First-principles data

* Ru(0001), with a quarter layer of O in hcp hollows (2×2), reaction Ru(EtCp)2 → C14H17Ru* + H* (by C-H scission, on the surface's metal atoms; Ru(EtCp)2 = bis(ethylcyclopentadienyl)ruthenium), 1.01 nm² cell: r²SCAN+rVV10 C–H separation at the saddle point for the bond that breaks 1.66 angstrom, TS imaginary frequency (lower bound) 771 cm^-1, ZPE(TS) − ZPE(separated reactants) -0.22 eV